compound & space group & theory & remark & result \\
\hline
rhombohedral RuRh2Pd & R-3m, #166 & r2SCAN meta-GGA & - & stiffness coefficient c11 497 GPa; stiffness coefficient c12 173 GPa; stiffness coefficient c13 134 GPa; stiffness coefficient c33 480 GPa; stiffness coefficient c44 101 GPa; stiffness coefficient c14 28.6 GPa \\
Ba2(O2)F2 & C2/m & r2SCAN meta-GGA & elastically unstable & stiffness coefficient c11 83.1 GPa; stiffness coefficient c12 50.1 GPa; stiffness coefficient c13 43.7 GPa; stiffness coefficient c22 91.5 GPa; stiffness coefficient c23 57.6 GPa; stiffness coefficient c33 101 GPa \\